DFT results

Crystal, System, Functional, Result
an isolated pair of neutral Cl and Ta atoms, "lowest electronic state found, positive if the Ta end is positive", scalar-relativistic r²SCAN, dipole moment (0.7 Å apart) -0.78 D; dipole moment (0.8 Å apart) -1.27 D; dipole moment (0.9 Å apart) 0.08 D; dipole moment (1 Å apart) 0.74 D; dipole moment (1.1 Å apart) -1.17 D; dipole moment (1.2 Å apart) -0.70 D
gaseous Pb(NMe2)2, -, PBE0-D3(BJ), dipole moment 0.83 D; HOMO energy -5.44 eV; calculated HOMO-LUMO gap 3.89 eV; zero-point energy 425.0 kJ/mol; standard entropy at 298 K 434 J/(mol K); harmonic wavenumber of the strongest infrared band 2951 cm-1
gaseous Si(OH), name: hydroxosilicon, ωB97M-V without VV10//ωB97X-D3(BJ), dipole moment 1.38 D
gaseous WI3, -, PBE0-D3(BJ), dipole moment 0.00 D; HOMO energy -6.36 eV; calculated HOMO-LUMO gap 2.98 eV; zero-point energy 4.7 kJ/mol; standard entropy at 298 K 397 J/(mol K)
gaseous Pb(OEt)4, -, PBE0-D3(BJ), dipole moment 1.08 D; HOMO energy -7.58 eV; calculated HOMO-LUMO gap 4.83 eV; zero-point energy 731.3 kJ/mol; standard entropy at 298 K 619 J/(mol K); harmonic wavenumber of the strongest infrared band 1095 cm-1
gaseous WF4, -, PBE0-D3(BJ), dipole moment 0.00 D; HOMO energy -7.31 eV; calculated HOMO-LUMO gap 3.95 eV; zero-point energy 23.1 kJ/mol; standard entropy at 298 K 331 J/(mol K)
gaseous Rh(C2H5)(acac)I(CO), acac: acetylacetonate, ωB97X-D3(BJ), dipole moment 5.87 D
gaseous [Lu(OMe)3]2, -, PBE0-D3(BJ), dipole moment 0.01 D; HOMO energy -7.09 eV; calculated HOMO-LUMO gap 6.17 eV; zero-point energy 648.3 kJ/mol; standard entropy at 298 K 759 J/(mol K); harmonic wavenumber of the strongest infrared band 1211 cm-1
an isolated pair of neutral P and Sr atoms, "lowest electronic state found, positive if the Sr end is positive", scalar-relativistic r²SCAN, dipole moment (1.1 Å apart) 3.13 D; dipole moment (1.2 Å apart) 1.11 D; dipole moment (1.3 Å apart) 1.39 D; dipole moment (1.4 Å apart) 1.43 D; dipole moment (1.5 Å apart) 1.02 D; dipole moment (1.6 Å apart) 0.24 D
neutral Ar atom interacting with a neutral Br atom in vacuum, "lowest electronic state found, positive if the Br end is positive", scalar-relativistic r²SCAN, dipole moment (3 Å apart) -0.61 D
neutral Ca atom interacting with a neutral Kr atom in vacuum, "lowest electronic state found, positive if the Kr end is positive", scalar-relativistic r²SCAN, dipole moment (0.25 Å apart) 2.87 D; dipole moment (0.3 Å apart) 2.22 D; dipole moment (0.35 Å apart) 1.49 D; dipole moment (0.4 Å apart) 1.77 D; dipole moment (0.45 Å apart) -2.24 D; dipole moment (0.5 Å apart) -2.07 D
gaseous CHCCHCCF2, -, PBE0-D3(BJ), dipole moment 1.75 D; HOMO energy -7.79 eV; calculated HOMO-LUMO gap 5.91 eV; zero-point energy 134.6 kJ/mol; standard entropy at 298 K 342 J/(mol K)
neutral Fe atom interacting with a neutral La atom in vacuum, "lowest electronic state found, positive if the La end is positive", scalar-relativistic r²SCAN, dipole moment (0.3 Å apart) 1.36 D; dipole moment (0.35 Å apart) 1.04 D; dipole moment (0.4 Å apart) -0.01 D; dipole moment (0.45 Å apart) 0.04 D; dipole moment (0.5 Å apart) 0.47 D; dipole moment (0.6 Å apart) 0.67 D
gaseous Mo(OC6H5)Cl4, -, ωB97X-D3(BJ), dipole moment 5.28 D
neutral Ar atom interacting with a neutral Re atom in vacuum, "lowest electronic state found, positive if the Re end is positive", scalar-relativistic r²SCAN, dipole moment (0.7 Å apart) -0.30 D; dipole moment (0.8 Å apart) 1.57 D; dipole moment (0.9 Å apart) -1.18 D; dipole moment (1 Å apart) -0.05 D; dipole moment (1.1 Å apart) -0.12 D; dipole moment (1.2 Å apart) 0.19 D
gaseous CoCl(CO)3, -, ωB97X-D3(BJ), dipole moment 4.51 D